Computed values

orthorhombic Hg3In6P7Se2 (space group Imm2) | r²SCAN+rVV10, with independent particles | imaginary refractive index k of the film at 193 nm 2.29 | index of refraction of the film at 193 nm 1.61 | thickness for OD 3 at 193 nm 47 nm
tetragonal Sr16Al8Ta3Nb5O48 (space group P4/mmm) | r²SCAN with the gap of HSE06, with independent particles | imaginary refractive index k of the film at 193 nm 1.20 | index of refraction of the film at 193 nm 2.24
hexagonal SnNbS2 (space group P6_3/mmc) | r²SCAN+rVV10, with independent particles | imaginary refractive index k of the film at 193 nm 2.26 | index of refraction of the film at 193 nm 1.68 | thickness for OD 3 at 193 nm 48 nm
orthorhombic La4O4Se3 (space group Amm2) | r²SCAN+rVV10 with the gap of HSE06, with independent particles | imaginary refractive index k of the film at 193 nm 1.20 | index of refraction of the film at 193 nm 2.45